Computed values

Calculations on neutral O in an interstitial position in CuGe2P3 (space group Imm2) (30 atoms per supercell) with r²SCAN yield a density of states within about 0.4 eV of the Fermi level of 0.082 states/eV per atom. Calculations on Sr2Ag (space group Pnma) with HISS yield a density of states within about 0.4 eV of the Fermi level of 0.661 states/eV per atom. Calculations on a neutral Zn monovacancy in Ti-Zn-Ga compound Ti2ZnGa (space group P4/mmm) (32 atoms per supercell) with r2SCAN+D3(BJ)-ATM yield a density of states within about 0.4 eV of the Fermi level of 0.828 states/eV per atom. With r2SCAN+D3(BJ)-ATM+SOC, we obtain for ZrTi3V2C6 (zirconium titanium vanadium carbide) (space group C2/m) a density of states within about 0.4 eV of the Fermi level of 0.347 states/eV per atom. Calculations on MgCuPI (space group Pmm2) with GGA-PBEsol yield a density of states within about 0.4 eV of the Fermi level of 0.461 states/eV per atom, a shear modulus (Hill average) of 7.01 GPa, a Young's modulus (Hill average) of 19.94 GPa and a Poisson's ratio (Hill average) of 0.423. Calculations on a Ge atom occupying a C lattice site (next to 3 Hf and 3 V) in Hf2VC3 (hafnium vanadium carbide) (space group P-3m1) (1/12 substitution) with LAK yield a density of states within about 0.4 eV of the Fermi level of 0.320 states/eV per atom. Calculations on a Nb atom occupying a W lattice site (next to 3 Mo, 4 Ta and 7 W) in Ta-W-Mo compound Ta2W4Mo (space group R-3m) (1/16 substitution) with r²SCAN yield a density of states within about 0.4 eV of the Fermi level of 0.424 states/eV per atom. Calculations on a neutral O vacancy in SrRh2O6 (space group P-31m) (27-atom cell) with GGA-PBEsol yield a density of states within about 0.4 eV of the Fermi level of 0.727 states/eV per atom, a net spin moment of the cell of 0.000 μB and a largest spin moment on one atom of 0.000 μB. With optB88-vdW, we obtain for Hf2SnSe4Te2 (space group P3m1) a density of states within about 0.4 eV of the Fermi level of 0.202 states/eV per atom. With r2SCAN+SOC, we obtain for neutral C in an interstitial position in La-Pd-Ga compound LaPdGa5 (space group P4/mmm) (28 atoms per supercell) a density of states within about 0.4 eV of the Fermi level of 0.333 states/eV per atom. Calculations on a neutral Pd monovacancy (site 4 of 7) in Fe-Pd compound Fe3Pd13 (space group Amm2) (32 atoms per supercell) with r²SCAN yield a density of states within about 0.4 eV of the Fermi level of 0.730 states/eV per atom, a spin polarisation near the Fermi level of -48.19 %, a net spin moment of the cell of 28.61 μB and a largest spin moment on one atom of 3.604 μB. With r2SCAN+D3(BJ)-ATM, we obtain for a neutral O self-interstitial in Sr3Zr2RuO9 (strontium zirconium ruthenium oxide) (space group P4/mmm) (30 atoms per supercell) a density of states within about 0.4 eV of the Fermi level of 0.143 states/eV per atom, a spin polarisation near the Fermi level of -83.50 %, a net spin moment of the cell of 6.093 μB and a largest spin moment on one atom of 1.261 μB. With GGA-PBEsol, we obtain for InGe (space group P4/mmm) a density of states within about 0.4 eV of the Fermi level of 0.470 states/eV per atom. Calculations on α-molybdenum diboride (space group P6/mmm) with r2SCAN+rVV10 yield a density of states within about 0.4 eV of the Fermi level of 0.481 states/eV per atom. Calculations on a Mg atom occupying a Ti lattice site in Ti-Al compound TiAl2 (space group I4_1/amd) (with 5% magnesium) with MS1 yield a density of states within about 0.4 eV of the Fermi level of 0.417 states/eV per atom. Calculations on an I atom occupying a Te lattice site (site 2 of 4) in NbMo3Se4Te4 (space group P3m1) (with 25% iodine) with BEEF-vdW (remark: doubtful: the average over energy may be far from the value at the Fermi level itself, and can even change the other way) yield a density of states within about 0.4 eV of the Fermi level of 0.231 states/eV per atom.